Crystal & Method & Shortest interatomic distance to Mo at the top of the lowest hopping barrier [Å] & Adatom height at the transition state of the easiest hop, relative to the clean surface's outermost atom [Å] & Atoms-in-molecules (AIM) charge at the saddle point of the minimum-barrier hop [e] & Hirshfeld spin moment (absolute value) of the diffusing adatom at the top of the lowest hopping barrier [μB] \\
\hline
isolated Ru adatom on Mo(110) with a 0.5 ML (2×1) overlayer of O occupying threefold hollow sites & r2SCAN+rVV10 & 2.24 & 0.70 & -0.19 & 0.84 \\